formula; symmetry; functional; hole mass (harmonic mean over directions) [m_e]
cadmium zinc sulfide (CdZn2S3); P3m1; TPSS; 0.523